{"formula": "monoclinic Pd-Au compound Pd7Au5", "sg": "C2/m", "case": "(100) surface, 19.2 Å thick film", "xc": "r2SCAN", "work function φ [eV]": 5.22}